Calculated properties

A surface Ge atom (bonded to 3 Ge, and to Co of the adsorbate; 0.5 Å below the adsorbate-free surface's top heavy atom) beside intact adsorbed dicobalt hexacarbonyl tert-butylacetylene on pristine p(2×2)-reconstructed Ge(100) with buckled dimers (surface coverage 0.78 nm⁻²) was studied in r2SCAN+rVV10 (remark: partly dissociated, with a bond stretched by over 18%), where its smallest bonded Ge–Ge distance equals 2.45 Å, its upper end of the Ge–Ge bond-length range equals 2.47 Å and its d(Ge–Co_ads) equals 2.47 Å.